DFT results

a-InZnO (In:Zn = 5:1), In atom (bonded to 5 O; to 6 O without the defect; 3.75 Å from the defect) at interstitial H (charge -1; as a hydroxyl; nearest metals In at 2.7 Å, In at 2.7 Å, In at 2.9 Å, In at 3.3 Å and In at 3.3 Å); DFT (r2SCAN) (remark: not checked against measurements; a learned potential made the glass; metals trap two of the electrons, and in HSE06 such forms are almost never as stable as charge +1; includes a lasting rearrangement of the glass; without the cell's charged background, about 0.2 eV higher per unit of positive charge; with the core hole its sign may differ); In 1s BE shift (initial state only) vs. mean In BE of the defect-free film -0.15 eV; initial-state In 1s core-level binding energy shift relative to the same atom in the defect-free structure 0.03 eV
a-In–Ga–Zn–O with cation ratio In:Ga:Zn = 5:1:6, In atom (bonded to 6 O; 3.57 Å from the defect) at an O vacancy with one H 2.7 Å away (charge -1; as H on metal; the missing O was bonded to 1 In and 3 Zn; the metals nearest to the vacant site are Zn at 1.6 Å, Zn at 1.8 Å, In at 2.0 Å, Zn at 2.2 Å and Zn at 3.1 Å); DFT (r2SCAN) (remark: not checked against measurements; a learned potential made the glass; it may ionize in a larger cell; metals trap two of the electrons, and in HSE06 such forms are almost never as stable as charge +1; without the cell's charged background, about 0.2 eV higher per unit of positive charge; with the core hole its sign may differ); In 1s BE shift (initial state only) vs. mean In BE of the defect-free film 0.04 eV; initial-state In 1s core-level binding energy shift relative to the same atom in the defect-free structure -0.09 eV
a-In–Ga–Zn–O with cation ratio In:Ga:Zn = 10:1:1, In atom (bonded to 5 O; 2.62 Å from the defect) at interstitial H (charge -1; as H on metal; nearest metals In at 1.8 Å, In at 2.6 Å, In at 2.9 Å, In at 3.0 Å and In at 3.1 Å); DFT (r2SCAN) (remark: not checked against measurements; a learned potential made the glass; the structure isn't a minimum in HSE06; usually not the lowest form at this charge; without the cell's charged background, about 0.2 eV higher per unit of positive charge; with the core hole its sign may differ); In 1s BE shift (initial state only) vs. mean In BE of the defect-free film -0.15 eV; initial-state In 1s core-level binding energy shift relative to the same atom in the defect-free structure 0.15 eV
glassy In2O3, In atom (bonded to 5 O; to 6 O without the defect; 2.36 Å from the defect) at an O vacancy holding two H (charge +2; as one H on metal and a hydroxyl; the missing O was bonded to 4 In; nearest metals In at 2.1 Å, In at 2.1 Å, In at 2.4 Å, In at 2.6 Å and In at 3.5 Å); DFT (r2SCAN) (remark: not checked against measurements; a learned potential made the glass; without the cell's charged background, about 0.2 eV higher per unit of positive charge; with the core hole its sign may differ); In 1s BE shift (initial state only) vs. mean In BE of the defect-free film -0.24 eV; initial-state In 1s core-level binding energy shift relative to the same atom in the defect-free structure 0.47 eV
a-In–Ga–Zn–O with cation ratio In:Ga:Zn = 4:1:1, In atom (bonded to 5 O and 1 H; to 6 O without the defect; 2.01 Å from the defect) at an O vacancy holding one H (charge +1; as H on metal; the missing O was bonded to 4 In; nearest metals In at 2.1 Å, In at 2.3 Å, In at 2.5 Å, In at 2.6 Å and Ga at 3.3 Å); DFT (r2SCAN) (remark: not checked against measurements; a learned potential made the glass; without the cell's charged background, about 0.2 eV higher per unit of positive charge; with the core hole its sign may differ); In 1s BE shift (initial state only) vs. mean In BE of the defect-free film 0.57 eV; initial-state In 1s core-level binding energy shift relative to the same atom in the defect-free structure 0.37 eV
a-InGaO (In:Ga = 2:1), In atom (neighbours O at 2.07, 2.11, 2.30, 2.30 and 2.55 Å; H at 1.76 Å; nearest metal In at 3.03 Å; 1.76 Å from the defect) at an O vacancy holding one H (charge -1; as H on metal; the missing O was bonded to 2 In and 1 Ga; nearest metals In at 1.6 Å, Ga at 1.8 Å, In at 2.2 Å, In at 3.5 Å and In at 3.5 Å); DFT (r2SCAN) (remark: not checked against measurements; a learned potential made the glass; it may ionize in a larger cell; metals trap two of the electrons, and in HSE06 such forms are almost never as stable as charge +1; without the cell's charged background, about 0.2 eV higher per unit of positive charge; with the core hole its sign may differ); In 1s BE shift (initial state only) vs. mean In BE of the defect-free film 0.20 eV; initial-state In 1s core-level binding energy shift relative to the same atom in the defect-free structure 0.56 eV
a-InZnO (In:Zn = 1:5), In atom (bonded to 4 O; to 5 O without the defect; 2.40 Å from the defect) at an O vacancy holding one H (charge +1; as H on metal; the missing O was bonded to 2 In and 2 Zn; nearest metals Zn at 1.9 Å, In at 2.2 Å, In at 2.4 Å, Zn at 2.7 Å and Zn at 3.6 Å); DFT (r2SCAN) (remark: not checked against measurements; a learned potential made the glass; without the cell's charged background, about 0.2 eV higher per unit of positive charge; with the core hole its sign may differ); In 1s BE shift (initial state only) vs. mean In BE of the defect-free film 0.53 eV; initial-state In 1s core-level binding energy shift relative to the same atom in the defect-free structure 0.33 eV
non-crystalline InGaZnO4 formed by cooling at 3 kelvin per picosecond, In atom (bonded to 6 O; 3.21 Å from the defect) at an O vacancy (charge +2; the missing O was bonded to 3 Ga; nearest metals Ga at 1.6 Å, Ga at 2.1 Å, Ga at 2.7 Å, Ga at 2.7 Å and In at 3.2 Å); DFT (r2SCAN) (remark: not checked against measurements; a learned potential made the glass; includes a lasting rearrangement of the glass; without the cell's charged background, about 0.2 eV higher per unit of positive charge; with the core hole its sign may differ); In 1s BE shift (initial state only) vs. mean In BE of the defect-free film -0.17 eV; initial-state In 1s core-level binding energy shift relative to the same atom in the defect-free structure 0.09 eV